First-principles data

When an O atom (bonded to 4 Zn; 3.81 Å from the defect) at an O vacancy (charge +2; the missing O was bonded to 1 In, 1 Ga and 2 Zn; nearest metals Zn at 2.3 Å, Zn at 2.3 Å, Ga at 2.9 Å, Ga at 3.2 Å and In at 3.7 Å) in amorphous 4:2:3 indium-gallium-zinc oxide is calculated with DFT-r2SCAN (remark: such values missed their lab check; a learned potential made the glass; includes a lasting rearrangement of the glass), the quadrupole coupling C_Q of ¹⁷O is 1.39 MHz and the field-gradient asymmetry η is 0.34.
When an O atom (bonded to 3 Ga; 2.98 Å from the defect) at an O vacancy (charge 0; the missing O was bonded to 3 Ga; nearest metals Ga at 1.5 Å, Ga at 1.8 Å, Ga at 2.1 Å, Ga at 3.2 Å and Ga at 3.5 Å) in amorphous indium gallium oxide with an atomic In:Ga ratio of 1:5 is calculated with HSE06 on r2SCAN geometries (remark: such values missed their lab check; a learned potential made the glass), the quadrupole coupling C_Q of ¹⁷O is 7.27 MHz.
When an O atom (bonded to 3 Ga; 2.76 Å from the defect) at an O vacancy (charge 0; the missing O was bonded to 1 In and 2 Ga; nearest metals Ga at 1.6 Å, In at 1.7 Å, Ga at 2.5 Å, Zn at 3.0 Å and Ga at 3.5 Å) in InGaZnO4 in a low-density amorphous state at 5.53 g/cm³ is calculated with DFT-r2SCAN (remark: such values missed their lab check; a learned potential made the glass), the quadrupole coupling C_Q of ¹⁷O is 5.02 MHz and the field-gradient asymmetry η is 0.08.
We ran HSE06 on r2SCAN geometries on an O atom (bonded to 3 In and 1 Zn; 2.94 Å from the defect) at interstitial H (charge -1; as H on metal; nearest metals Zn at 1.6 Å, Zn at 1.7 Å, In at 2.6 Å, In at 2.7 Å and In at 3.5 Å) in amorphous In-Ga-Zn oxide (In:Ga:Zn = 3:1:1) (remark: such values missed their lab check; a learned potential made the glass; usually not the lowest form at this charge; includes a lasting rearrangement of the glass) and found that its quadrupole coupling C_Q of ¹⁷O is 2.67 MHz.
When an O atom (bonded to 2 In and 3 Zn; 3.60 Å from the defect) at interstitial H (charge -1; as a hydroxyl; nearest metals Zn at 2.0 Å, In at 2.4 Å, In at 2.7 Å, In at 2.7 Å and In at 3.0 Å) in amorphous indium zinc oxide with an atomic In:Zn ratio of 1:1 is calculated with LAK on r2SCAN geometries (remark: such values missed their lab check; a learned potential made the glass; metals trap two of the electrons, and in HSE06 such forms are almost never as stable as charge +1), the quadrupole coupling C_Q of ¹⁷O is 2.97 MHz.
When an O atom (bonded to 3 In and 1 Ga at 1.94 to 2.36 Å) in amorphous In-Ga oxide (In:Ga = 1:2) (defect-free, quenched sample 1) is calculated with r2SCAN with semicore states (remark: such values missed their lab check; a learned potential made the glass; the sign means little, as η is near 1), the quadrupole coupling C_Q of ¹⁷O is -2.81 MHz.
We ran HSE06 on r2SCAN geometries on an O atom (bonded to 4 In; 3.26 Å from the defect) (the lower in coupling of 2 such) at interstitial H (charge -1; as H on metal; nearest metals In at 1.8 Å, In at 1.9 Å, Ga at 2.8 Å, Ga at 3.0 Å and Ga at 3.7 Å) in amorphous indium gallium oxide with an atomic In:Ga ratio of 3:1 (remark: such values missed their lab check; a learned potential made the glass; usually not the lowest form at this charge) and found that its quadrupole coupling C_Q of ¹⁷O is 1.52 MHz.
We ran HSE06 on r2SCAN geometries on an O atom (neighbours In at 2.07 Å (which has 6 O), In at 2.09 Å (5 O), In at 2.11 Å (5 O); 2.71 Å from the defect) at interstitial H (charge -1; as H on metal; nearest metals In at 2.0 Å, In at 2.0 Å, In at 2.6 Å, In at 2.8 Å and In at 3.4 Å) in In2O3 with an amorphous structure (remark: such values missed their lab check; a learned potential made the glass; usually not the lowest form at this charge) and found that its quadrupole coupling C_Q of ¹⁷O is 4.83 MHz and its field-gradient asymmetry η is 0.76.